Within HSE06 on r2SCAN geometries, an O atom (bonded to 3 Ga; 2.87 Å from the defect) at an O vacancy (charge 0; the missing O was bonded to 3 Ga; nearest metals Ga at 1.5 Å, Ga at 1.6 Å, Ga at 2.2 Å, Ga at 3.1 Å and Zn at 3.5 Å) in amorphous GaZnO_x (Ga/Zn = 5/1) (remark: such values missed their lab check; a learned potential made the glass) is found to have a ¹⁷O QCC (C_Q) of 5.60 MHz.
A Zn atom (bonded to 5 O; to 4 O without the defect; 2.33 Å from the defect) at an O vacancy holding one H (charge +1; as H on metal; the missing O was bonded to 1 In, 1 Ga and 1 Zn; nearest metals Ga at 1.8 Å, In at 2.1 Å, Zn at 2.3 Å, Ga at 3.1 Å and In at 3.7 Å) in non-crystalline In–Ga–Zn oxide with [In]:[Ga]:[Zn] = 3:2:1 was studied in HSE06 on r2SCAN geometries (remark: such values missed their lab check; a learned potential made the glass), where its ⁶⁷Zn NQCC (C_Q) equals 19.4 MHz.
Within r2SCAN ΔSCF, the (F_{O}–Vac_{O}) defect complex in tetragonal zirconium(IV) silicate (ZrSiO4) in No. 141 (charge +3, atom: O with 2 Si at 1.69 to 1.72 Å and 2 Zr at 2.38 to 2.53 Å, 1.7 Å from the defect) (remark: such values missed their lab check) is found to have an O 1s binding energy shift with respect to the pristine bulk of 2.91 eV, an initial-state contribution to the O 1s core-level shift relative to the perfect crystal of 2.67 eV and a final-state contribution to the O 1s core-level shift relative to the perfect crystal of 0.24 eV.
Within HISS, a regular Si-O bond near the interface of SiO2 on the polar faces of 4H-SiC (model 3) (0.2 Å into the amorphous SiO2 from interface 1, the Si face, (0001), of 4H-SiC against SiO2, total charge 0, reaction: Si-O + HF → Si-F + H-O) (remark: one path at one site in one model; not checked against measurements) is found to have an initial-state energy, EIS, with the lone neutral site and HF in the gas phase as the energy zero of 0.00 eV, an energy of the transition state with respect to the neutral site plus free HF of 0.81 eV and a ΔEFS vs. neutral site + HF(g) of -0.86 eV.
Ag on Si's site in 4H-SiC in P63mc (4H polytype, charge 0, spin 3/2, on the hexagonal site of Si, about C3v symmetry, nucleus: C with 3 Si at 1.85 Å and 1 Ag at 2.15 Å, 2.15 Å from the atom with the most spin, mean of 4 alike) was studied in HSE06 hybrid DFT, where its A_iso(¹³C) equals 15.2 MHz, its dipolar ¹³C hyperfine coupling constant T (A∥ = a_iso + 2T) equals 13.0 MHz, its net spin within the atom's Voronoi cell equals 0.444 electrons, its Ns↑ − Ns↓ in the atom's PAW sphere equals 0.014 electrons and its p-orbital spin population in the atom's PAW sphere equals 0.238 electrons.
A Ga atom (bonded to 4 O; 3.73 Å from the defect) at an O vacancy (charge +2; the missing O was bonded to 2 In and 1 Ga; nearest metals In at 2.0 Å, Ga at 2.1 Å, In at 2.7 Å, Zn at 3.1 Å and Ga at 3.1 Å) in non-crystalline In–Ga–Zn oxide with [In]:[Ga]:[Zn] = 4:1:1 was studied in r2SCAN meta-GGA (remark: not checked against measurements; a learned potential made the glass; without the cell's charged background, about 0.2 eV higher per unit of positive charge; with the core hole its sign may differ), where its initial-state contribution to the Ga 1s binding energy shift from the average over Ga atoms in the defect-free film equals 0.03 eV and its initial-state Ga 1s core-level shift (CLS) from the same atom's binding energy in the pristine structure equals -0.14 eV.
Within r2SCAN+rVV10, the band of the antisymmetric N-C stretch of CH3 bonded to N (mixed with the rock of CH3 bonded to N; the 3rd highest in wavenumber of 3 such; 2 modes per cell) at the reacting site after the step Hf(NMe2)4 → Hf(NMe2)3* + NMe2* on AlN(10-10) (bare) (0.9 nm² cell) (remark: not checked against measurements; the product may have lower forms) is found to have an IR intensity per cell with the field normal to the surface of 0.1 km/mol.
An O atom (bonded to 3 Ga at 1.87 to 1.93 Å) (the higher in coupling of 2 such) in amorphous GaZnO_x (Ga/Zn = 2/1) (defect-free, quenched sample 6) was studied in LAK on r2SCAN geometries (remark: such values missed their lab check; a learned potential made the glass), where its ¹⁷O QCC (C_Q) equals 5.63 MHz.